Calculated properties

Calculations on the (111) surface plane of NbW (space group Fd-3m) (18.5 Å thick film) with HISS (remark: doubtful: it includes the strain energy of another functional's geometry) yield a surface energy of 3.4 J/m².

Calculations on the (001) surface plane of SrHN (space group Cmcm) (10.8 Å thick film) with SevenNet-0 (machine-learned potential) yield a surface energy of 0.2 J/m².

Calculations on Cd substituting for Zn in Ca2Ag5Zn2 (space group P4/mmm) (1 in 8) with PET-OMat-S (machine-learned potential) (remark: doubtful: it relaxed to a cell whose proportions differ from the given one's by over 8%) yield a substitution energy of 0.1 eV.

Calculations on Cu at the Ag position (Cu(Ag)) in Cs₄Au₃Ag (space group Pmm2) (1 out of 4) with HSE06 hybrid DFT yield a theoretical gap between filled and empty levels of 0.000 eV.

Calculations on the (10-10) surface of MgPdGa (space group P-62m) (14.9 Å film) with r2SCAN meta-GGA yield a work function of 4.3 eV.

Calculations on Zr₂TaSeS₄Te (space group Cm) with HSE06+D3(BJ) yield an energy of formation of -1.4 eV per atom.

With r2SCAN+D3(BJ)-ATM, we obtain for the (110) surface plane of TiAu₃Zn₂ (space group P4/mmm) (4.3 Å thick film) a density of states within about 0.2 eV of the Fermi level of 0.502 states/eV per atom, a spin polarisation near the Fermi level of 8.37 % and a largest spin moment on one atom of 1.226 μB.

With HSE06 hybrid DFT, we obtain for Ga₂SSeTe (space group Cc) a theoretical smallest direct gap of 2.545 eV.

With HSE06 hybrid DFT, we obtain for the (101) surface of TiAu2 (space group I4/mmm) (15.8 Å film) (remark: doubtful: it includes the strain energy of another functional's geometry) a surface energy of 1.9 J/m².

With r2SCAN meta-GGA, we obtain for the (101) surface plane of Mg₂Pt₄Pd₂B (space group I4/mmm) (13.9 Å thick film) a surface energy of 1.7 J/m².

With DFT (PBEsol), we obtain for Mn₂FePtNi₄ (space group Cmmm) (remark: doubtful: it relaxed to a cell whose proportions differ from the given one's by over 8%) a bulk modulus of 178 GPa.

With HSE06 hybrid DFT, we obtain for GaF₃ (space group Cmcm) a lattice constant a of 7.247 Å, a lattice constant b of 12.46 Å and a lattice constant c of 7.388 Å.

With DFT (PBEsol), we obtain for a neutral vanadium self-interstitial in Ta₂NbVO₁₀ (space group Amm2) (28-atom cell, chemical potentials of the pure elements) a defect formation energy of -0.4 eV.

Calculations on the neutral S vacancy (V(S)) (next to 1 Cu, 1 Ga and 2 Mn) in CuMnGaS₃ (space group P1) (36 atoms per supercell) with DFT (PBEsol) yield a net spin moment of the cell of 0.000 μB and a largest spin moment on one atom of 3.988 μB.

With HSE06 hybrid DFT, we obtain for the (10-10) surface plane of La₄AuAg₂Ga (space group R-3m) (6.1 Å thick film) a theoretical band gap of 0.0 eV.

Calculations on Se substituting for Te in TiSTe (space group P2/m) (1 in 8) with r2SCAN+D3(BJ) yield a lattice constant a of 6.179 Å, a lattice constant b of 3.482 Å, a lattice constant c of 6.417 Å, a mean distance from the doped site to its 3 nearest neighbours of 2.539 Å and a change in volume per atom of -1.170 %.